Calculated properties

Within HSE06 on r²SCAN geometries, an In atom (bonded to 5 O at 2.06 to 2.19 Å) in amorphous mixed oxide of indium, gallium and zinc in the atomic proportions 1:2:1 (no defects, quench #8) (remark: such values missed their lab check, which had only other elements; a learned potential made the glass) is found to have a ¹¹⁵In quadrupolar coupling constant C_Q of 84 MHz.

An In atom (bonded to 6 O; 3.24 Å from the defect) at an O vacancy (charge +2; the missing O was bonded to 1 In and 2 Ga; nearest metals In at 1.8 Å, Ga at 2.2 Å, Ga at 2.5 Å, In at 3.2 Å and Ga at 3.5 Å) in amorphous mixed oxide of indium, gallium and zinc in the atomic proportions 1:4:1 was studied in HSE06 on r²SCAN geometries (remark: such values missed their lab check, which had only other elements; a learned potential made the glass; includes a lasting rearrangement of the glass), where its ¹¹⁵In quadrupolar coupling constant C_Q equals -72 MHz.

Within LAK on r²SCAN geometries, an In atom (bonded to 5 O; to 6 O without the defect; 2.51 Å from the defect) at an O vacancy (charge +2; the missing O was bonded to 2 In and 2 Ga; nearest metals Ga at 2.0 Å, Ga at 2.1 Å, In at 2.4 Å, In at 2.5 Å and Ga at 3.2 Å) in amorphous ternary oxide containing indium and gallium in a mole ratio of 1 to 1 (remark: such values missed their lab check, which had only other elements; a learned potential made the glass) is found to have a ¹¹⁵In quadrupolar coupling constant C_Q of 150 MHz.

Within LAK on r²SCAN geometries, an In atom (neighbours O at 2.10, 2.21, 2.23, 2.35 and 2.40 Å; H at 1.81 Å; nearest metal Zn at 2.95 Å; 1.81 Å from the defect) at an O vacancy with one H 2.2 Å away (charge -1; as H on metal; the missing O was bonded to 2 In and 1 Zn; the metals nearest to the vacant site are In at 1.6 Å, Zn at 1.7 Å, In at 2.4 Å, Ga at 3.3 Å and In at 3.5 Å) in amorphous mixed oxide of indium, gallium and zinc in the atomic proportions 3:1:1 (remark: such values missed their lab check, which had only other elements; a learned potential made the glass; it may ionize in a larger cell; metals trap two of the electrons, and in HSE06 such forms are almost never as stable as charge +1) is found to have a ¹¹⁵In quadrupolar coupling constant C_Q of -348 MHz and an asymmetry parameter of the nuclear quadrupole interaction of 0.44.